Computed values

[revPBE] Sn2LiAg3H4 in C2: electronic density of states near the Fermi level (within about 0.2 eV) = 0.201 states/eV per atom